DFT results

According to r2SCAN on r2SCAN+rVV10 geometries, an N atom (in C2H5N; bonded to 2 C, and to 2 Mo of the surface) of the adsorbed product of the step NMe2* → MeN=CH2* + H* (earlier: NMe2 is adsorbed alone) on clean Mo(110) surface (coverage 0.89 per nm²) (remark: the product may have lower forms) has a Bader charge on N in the ground state of -1.25 e, a Bader charge on N in the core-hole state, including the charge of the hole of -1.22 e and an adsorbate Bader electron gain in the core-hole state (overstates charge transfer) of 0.66.
At the r2SCAN on r2SCAN+rVV10 geometries level, an N atom (in C12H33HfN4; bonded to 2 C and Hf; one of 3 alike) of reacted Hf(NEtMe)4 (turned into C12H33HfN4 (with H from the slab, on O)) on amorphous SiO2 with 4.1 OH groups/nm² (coverage 0.69 per nm²) (remark: one small patch, and a learned potential made the glass; the surface is metastable, as it has a lower form; other products may be lower) shows a Bader charge on N in the ground state of -1.30 e, a Bader charge on N in the core-hole state, including the charge of the hole of -1.20 e, an adsorbate Bader electron gain in the core-hole state (overstates charge transfer) of 0.08 and a range (max − min) of N 1s shifts over like atoms in the initial-state approximation of 0.21 eV.
At the r2SCAN on r2SCAN+rVV10 geometries level, an N atom (bonded to 2 C and Zr; one of 2 alike) of intact adsorbed Zr(NMe2)4 on Ru(0001) with one hcp-bound O atom per four top-layer Ru atoms (2×2 periodicity) (coverage 0.99 per nm²) (remark: the hole is probably overscreened in this small cell) shows a Bader charge on N in the core-hole state, including the charge of the hole of -1.19 e and an adsorbate Bader electron gain in the core-hole state (overstates charge transfer) of 0.61.
According to r2SCAN meta-GGA, B on Al's site next to interstitial H in wurtzite AlN (P63mc) (charge +1, atom: N with 1 B at 1.53 Å and 3 Al at 1.95 to 1.99 Å, 1.5 Å from the defect) has a ground-state Bader charge of N of -2.33 e and a Δq_Bader(N) relative to the pristine bulk of 0.07 e.
At the r2SCAN on r2SCAN+rVV10 geometries level, an N atom (bonded to 2 H and C, and to Al of the surface) of intact adsorbed aniline on bare α-Al2O3(0001) (coverage 0.73 per nm²) shows a Bader charge on N in the ground state of -1.35 e, a Bader charge on N in the core-hole state, including the charge of the hole of -1.30 e and an adsorbate Bader electron gain in the core-hole state (overstates charge transfer) of 0.13.
According to r2SCAN on r2SCAN+rVV10 geometries, an N atom (bonded to 2 C and Zr; one of 2 alike) of intact adsorbed ZrCp(NMe2)3 on amorphous Si3N4 with NH2 and NH surface densities of 4.3 and 4.3 nm⁻², respectively (coverage 0.86 per nm²) (remark: one small patch, and a learned potential made the glass; the surface is metastable, as it has a lower form; partly dissociated, with a bond stretched by over 18%; a bond of the surface opens) has a Bader charge on N in the ground state of -1.26 e, a Bader charge on N in the core-hole state, including the charge of the hole of -1.21 e, an adsorbate Bader electron gain in the core-hole state (overstates charge transfer) of 0.12 and a range (max − min) of N 1s shifts over like atoms in the initial-state approximation of 0.15 eV.
According to r2SCAN on r2SCAN+rVV10 geometries, an N atom (in C2H6N; bonded to 2 C, and to Ti of the surface) of reacted Sn(NMe2)4 (split into C6H18N3Sn (on Ti) and C2H6N (on Ti)) on clean TiN(100) (coverage 0.86 per nm²) (remark: other products may be lower) has a Bader charge on N in the ground state of -1.23 e, a Bader charge on N in the core-hole state, including the charge of the hole of -1.19 e and an adsorbate Bader electron gain in the core-hole state (overstates charge transfer) of 0.54.
According to r2SCAN meta-GGA, nitrogen on a carbon site at a coherent twin boundary (CTB) on (111) in carbon (Fd-3m, No. 227) (charge +1) has a Bader charge on N at the site closest to the fault plane of -0.88 e, a nearest-neighbour distance of N at the site closest to the fault plane of 1.558 Å, a Bader charge of N far from the fault of -0.89 e and a distance between N and its closest neighboring atom, far from the fault of 1.558 Å.
At the r2SCAN meta-GGA level, a silicon–nitrogen defect pair (Si_{Hf}–N_{O}) in hafnium zirconate (Pc, No. 7) (polar orthorhombic phase, Hf and Zr in alternate (001) planes, charge -1, on the O site with 2 Hf at 2.12 to 2.24 Å and 2 Zr at 2.15 to 2.26 Å, atom: N with 1 Si at 1.67 Å, 2 Zr at 2.21 to 2.27 Å and 1 Hf at 2.23 Å, part of the defect) shows a ground-state Bader charge of N of -1.93 e.
At the r2SCAN on r2SCAN+rVV10 geometries level, a surface N atom (bonded to H and 3 Ga; donating an H bond to O; 1.7 Å below the surface's top heavy atom; one of 6 alike) of (OH + H)/GaN(10-10) (one Ga-OH bond per top Ga, one N-H bond per top N) shows a Bader charge on N in the ground state of -1.52 e and a Bader charge on N in the core-hole state, including the charge of the hole of -1.34 e.
According to r2SCAN on r2SCAN+rVV10 geometries, an N atom (bonded to H, N and C; donating an H bond to O) of intact adsorbed benzotriazole on (111) surface of iridium with 25% of its fcc hollows occupied by oxygen in a 2×2 superstructure (coverage 0.98 per nm²) has a Bader charge on N in the ground state of -0.89 e, a Bader charge on N in the core-hole state, including the charge of the hole of -0.97 e and an adsorbate Bader electron gain in the core-hole state (overstates charge transfer) of 0.66.
According to r2SCAN meta-GGA, an N atom (bonded to 4 Ti at 1.98 to 2.19 Å and 1 La at 2.50 Å; bonded to the added La; in the electrode's outer plane) at La on Ti's site (0.5 Å outside the electrode's outer plane) in a stack of m-HfO2(010) with TiN(001) top and bottom electrodes and 3.7 additional O atoms per nm² (remark: one small model of the interface) has a Bader charge on N in the ground state of -1.61 e.
At the r2SCAN on r2SCAN+rVV10 geometries level, an N atom (bonded to 3 C, and to W of the surface) of intact adsorbed NMe3 on clean W(110) surface (coverage 0.88 per nm²) shows a Bader charge on N in the ground state of -1.15 e, a Bader charge on N in the core-hole state, including the charge of the hole of -1.14 e and an adsorbate Bader electron gain in the core-hole state (overstates charge transfer) of 0.35.
According to r2SCAN meta-GGA, a tin–nitrogen defect pair (Sn_{In}–N_{O}) in bixbyite indium sesquioxide (Ia-3, No. 206) (charge 0, on the In site with 6 O at 2.18 Å, atom: N with 1 Sn at 2.07 Å and 3 In at 2.12 to 2.19 Å, part of the defect) has a ground-state Bader charge of N of -1.51 e.
At the r2SCAN meta-GGA level, a gallium–nitrogen defect pair (Ga_{i}–N_{O}) in monoclinic gallia (charge 0, on the O site with 3 Ga at 1.84 to 1.94 Å, atom: N with 4 Ga at 1.88 to 1.98 Å, part of the defect) shows a ground-state Bader charge of N of -1.61 e.
At the r2SCAN on r2SCAN+rVV10 geometries level, an N atom (in C3H11AlN; bonded to 3 C and Al) of reacted AlH3(NMe3) (split into C3H11AlN (on Cu) and H (on Cu)) on clean Cu(111) surface (coverage 1.14 per nm²) (remark: other products may be lower) shows a Bader charge on N in the ground state of -1.27 e.
At the r2SCAN on r2SCAN+rVV10 geometries level, an N atom (bonded to 2 C and Ta; N-C 1.45 to 1.46 Å, N-Ta 1.98 Å) of intact adsorbed Ta(NMe2)5 on dimerized Si(100) (2×1) fully covered by OH/H pairs, one per dimer, with the OH groups in line along one side of the row (coverage 0.85 per nm²) shows a Bader charge on N in the ground state of -1.26 e, a Bader charge on N in the core-hole state, including the charge of the hole of -1.19 e and an adsorbate Bader electron gain in the core-hole state (overstates charge transfer) of 0.12.
According to r2SCAN meta-GGA, N migration by the interstitial mechanism in PtAl2 (Fm-3m) (at the highest saddle for diffusion in three dimensions, N next to 2 Al and 1 Pt) has a q_Bader(N) of -1.78 e and a Bader atomic volume of nitrogen of 14.3 Å3.
At the r2SCAN on r2SCAN+rVV10 geometries level, a surface N atom (bonded to 5 W; level with the surface's top heavy atom; one of 8 alike) of bare tetragonal W2N(001), of the β-Mo2N type (remark: the surface is metastable, as it has a lower form) shows a Bader charge on N in the ground state of -1.59 e and a Bader charge on N in the core-hole state, including the charge of the hole of -1.37 e.
According to r2SCAN meta-GGA, N on As's site next to interstitial H in zinc-blende GaAs (F-43m) (charge +1, atom: N with 1 H at 1.03 Å and 3 Ga at 2.07 Å, part of the defect) has a ground-state Bader charge of N of -1.28 e.
At the r2SCAN meta-GGA level, interstitial N in Pt (Fm-3m) (most stable site, N next to 4 Pt) (remark: run without spin, though r2SCAN would give the crystal moments) shows a q_Bader(N) of -0.67 e and a Bader atomic volume of nitrogen of 7.0 Å3.
At the r2SCAN meta-GGA level, a vacancy of O next to a vacancy of O in Si2N2O (Cmc21) (charge -2, atom: N with 3 Si at 1.70 to 1.76 Å, 2.7 Å from the defect) (remark: the vacancy's electrons may be shared out unevenly) shows a ground-state Bader charge of N of -2.35 e and a Δq_Bader(N) relative to the pristine bulk of -0.04 e.
According to r2SCAN on r2SCAN+rVV10 geometries, an N atom (in C12H29N3Ta; bonded to 2 C and Ta, and to Ti of the surface) of reacted Ta(NtBu)(NEt2)3 (split into C12H29N3Ta (on Si and Ti) and C4H10N (on Si and Ti)) on TiSi2(001) (Strukturbericht C54, clean surface) (coverage 0.64 per nm²) (remark: the thin slab distorts; the surface is metastable, as it has a lower form; other products may be lower) has a Bader charge on N in the ground state of -1.27 e, a Bader charge on N in the core-hole state, including the charge of the hole of -1.20 e and an adsorbate Bader electron gain in the core-hole state (overstates charge transfer) of 0.63.
According to r2SCAN meta-GGA, an added N atom (bonded to 1 Ti at 1.89 Å and 2 Hf at 1.96 to 2.07 Å; 2.0 Å into the amorphous HfO2 from the electrode's outer plane) at N on O's site (2.0 Å into the amorphous HfO2 from the electrode's outer plane) in a stack of MIM capacitor with TiN(001) electrodes, amorphous HfO2 and amorphous SiO2 dielectrics and 1.7 added O per nm² (remark: one small model of the interface) has a Bader charge on N in the ground state of -1.58 e and a screening charge (electrons gained) on the core-hole atom in bands within roughly 1 eV of E_F of -0.01.